First-principles data

single Ga adatom on a free-standing pristine 1H-MoS2 monolayer, where it lands, in a periodic sheet of 81 atoms
functional: r2SCAN+rVV10
remark: the spin state depends on the k-mesh
top filled electronic level, measured from the vacuum level on the side where the atom sits: -4.17 eV
LUMO energy referenced to vacuum at the atom-bearing face: -4.09 eV

Si(110) with each top-layer Si atom bearing one H, reaction Si-H* + MoO2Cl2 → Si-MoO2Cl* + HCl (ligand exchange on a hydrogen-ended surface), 1.25 nm² cell
functional: transition-state theory on r2SCAN+rVV10
remark: not checked against measurements
log10 of the rate in s⁻¹ per unoccupied site for gas-phase reactant at 1 Torr crossing the barrier at 100 °C: -19.0
log10 of the rate in s⁻¹ per unoccupied site for gas-phase reactant at 1 Torr crossing the barrier at 200 °C: -14.7
log10 of the rate in s⁻¹ per unoccupied site for gas-phase reactant at 1 Torr crossing the barrier at 300 °C: -12.0
log10 of the rate in s⁻¹ per unoccupied site for gas-phase reactant at 1 Torr crossing the barrier at 400 °C: -10.0
log10 of the rate coefficient in s⁻¹ for crossing the barrier out of the adsorbed state at 100 °C: -11.2
log10 of the rate coefficient in s⁻¹ for crossing the barrier out of the adsorbed state at 200 °C: -6.2

first transition state for Hf-O bond cleavage by Cl⁻ in the HfO2 cluster model Hf(OH)3-OHf(OH)3 in water, 3 further explicit waters, etchant at 1 mol/L, a path on which the metal first binds the new group; at this point: Hf-Cl forms
functional: B3LYP-D4/C-PCM
hafnium–oxygen separation along the bond to the leaving group: 2.200 Å
magnitude of the imaginary vibrational frequency: 50 cm^-1
bond-forming Hf–Cl distance: 3.340 Å
angle between the forming bond and the leaving-group bond: 65 °

amorphous gallium-zinc oxide (2:1 Ga:Zn), O atom (bonded to 2 Ga and 1 Zn; 3.20 Å from the defect) at an O vacancy holding two H (charge +2; as one H on metal and a hydroxyl; the missing O was bonded to 3 Ga; nearest metals Ga at 1.6 Å, Ga at 2.0 Å, Ga at 2.3 Å, Zn at 3.1 Å and Ga at 3.2 Å)
functional: r2SCAN
remark: not checked against measurements; a learned potential made the glass; without the cell's charged background, about 0.2 eV higher per unit of positive charge; with the core hole its sign may differ
initial-state chemical shift of the O 1s binding energy from its mean in the defect-free film: 0.08 eV
initial-state ΔBE(O 1s) vs. the same atom without the defect: 0.03 eV

titanium cluster (n = 4) on a monolayer WS2 support, lowest form found, unreacted with the surface
functional: HSE06+D3(BJ)//r2SCAN+rVV10
remark: the same calculation in r2SCAN+rVV10 missed its lab check
−E_form per atom of the adsorbed cluster, relative to isolated adatoms (positive = stable): 1.12 eV
binding energy per atom relative to free atoms (positive = bound): 2.95 eV

Mg grown pseudomorphically on the clean TiC(100) surface, 2 monolayers
functional: r2SCAN+rVV10
Φ: 3.67 eV
shortest distance between the first layer and substrate C atoms: 2.19 Å
absolute value of the Hirshfeld-projected spin moment per atom, top layer: 0.00 Bohr magnetons

CHCHCHCHCHO adsorbed on Ni(111)
functional: RPBE//rev-vdW-DF2
remark: the same calculation in rev-vdW-DF2 missed its lab check
E_form (ref. CH4(g), H2O(g), H2(g)): 7.40 eV

In-Ga-Zn oxide (amorphous, 2:2:1 metal atomic ratio), O atom (bonded to 3 In and 1 Ga; to 2 In and 1 Ga without the defect; 3.18 Å from the defect) at interstitial H (charge -1; as H on metal; nearest metals Ga at 1.6 Å, In at 2.7 Å, Zn at 2.8 Å, In at 3.1 Å and Ga at 3.5 Å)
functional: r2SCAN
remark: such values missed their lab check; a learned potential made the glass; usually not the lowest form at this charge; includes a lasting rearrangement of the glass
C_Q (e²qQ/h) of ¹⁷O: 3.66 MHz
quadrupolar asymmetry: 0.57

cubic Ta (#229), freestanding nanowire (growth direction [100], diameter 1.32 nm), 25 atoms per repeat, 300 K, current along the wire
functional: PBEsol on rescaled r2SCAN geometries
remark: not checked against measurements; functionals differ widely on its moments
ballistic conductance G_b: 25.5 G₀
area-normalized ballistic conductance: 1.46 ×10¹⁵ S/m²
ballistic conductance per unit area relative to bulk: 0.792
conductivity normalised by its bulk value at the same constant τ: 0.555

amorphous HfO2 with 6.7 OH/nm², reaction HfCl4 → HfCl3* + Cl* at a full inhibitor layer of 3-hexyne (bound by hexyne + H* → C6H11*; 2.5 per nm²), 1.19 nm² cell
functional: ωB97M-V//r2SCAN+rVV10
remark: not checked against measurements; includes a rearrangement of the surface; one patch of a glass that a learned potential made
reaction energy to the adsorbed products, relative to the separated reactants: -1.46 eV

bixbyite In2O3, Y at the In position, charge +1, spin 1/2, on the In site with 6 O at a mean 2.19 Å, about C2 symmetry, nucleus: In with 6 O at 2.15 to 2.18 Å, 2.15 Å from the atom with the most spin
functional: DD-PBE0 on HSE06 geometries
C_Q(¹¹⁵In): -79.8 MHz
N↑ − N↓ in the atom's Voronoi cell: -0.012 electrons

N adatom on fcc Ir(110), one per surface cell, 125 Å² surface cell
functional: PBEsol + Boltzmann transport
remark: the same calculation in r2SCAN missed its lab check
non-specularity 1 − p of electron scattering (0 if specular): 0.579
dρ/d(1/t) per surface in the thick-film limit, averaged over transport directions: 4.02 μΩ cm nm
thickness-normalized surface resistivity contribution, Δρ·t per surface, thick film, [1-10] current direction: 3.18 μΩ cm nm
thickness-normalized surface resistivity contribution, Δρ·t per surface, thick film, [001] current direction: 4.86 μΩ cm nm
diffuse scattering cross-section per defect, σ_diff: 11.3 Å²
Δ(ρt) relative to the clean surface, per defect per nm²: 0.79 μΩ cm nm

monoclinic ZrO2 (#14), Si at the Zr position next to F in an interstitial position, charge -1, atom: F with 1 Si at 1.54 Å, part of the defect
functional: PBEsol ΔSCF on r2SCAN geometries
remark: such values missed their lab check, which had only other elements
F 1s core-level binding energy shift relative to substitutional F on the O site in charge state +1: -0.47 eV

(111) surface of TiN with a full oxygen overlayer where the next nitrogen layer would lie and hydrogen on every third oxygen atom, Zr atom (bonded to 4 Cl, and to O of the surface) of intact adsorbed ZrCl4, coverage 1.08 per nm²
functional: PBEsol ΔSCF on r2SCAN+rVV10 geometries
remark: its lab check passed, but had no case like this; an idealized termination; its calibration, in a metal, may not carry over; less sure for a transition metal in a compound
zirconium 3d5/2 electron binding energy below the Fermi level after calibration against a single experimental peak: 181.30 eV

Si dangling bond (backed by three O) with added SH near the interface of SiO2 on Si(001), 3.1 Å into the amorphous SiO2 from interface 1
functional: HSE06
remark: one site in one model; shallow levels aren't counted; a lower structure may be missing
stable charge state throughout the Si band gap: 0.00 e

diamond-cubic Ge (Fd-3m), Ta on Ge's site
functional: DD-RSH-CAM
remark: a further charge may be stable; this method missed its lab check
most positive stable charge: 1 e
lowest stable charge state: -1 e